First-principles data

r2SCAN+rVV10 run on Cd3Te2S in Cmc21, (100) surface finished: ionization potential = 5.8 eV
r²SCAN run on Bi₂O₃ in P4̄2₁c, (1 0 0) surface finished: specific surface energy = 0.4 J m⁻²